DFT results

oxygen-vacancy–nitrogen complex near the interface of an amorphous SiO2 film on amorphous InGaZnO4, 3.3 Å from interface 1 on the amorphous InGaZnO4 side
functional: HSE06
remark: one site in one model; includes a wider rearrangement of the stack; a lower structure may be missing; the passivant doesn't stay bonded at the defect; an unsure charge correction; not checked against measurements
binding energy (positive if bound) relative to a free N atom (Fermi level at the VBM of amorphous InGaZnO4): 9.93 eV
binding energy (positive if bound) relative to a free N atom (Fermi level at mid-gap of amorphous InGaZnO4): 5.99 eV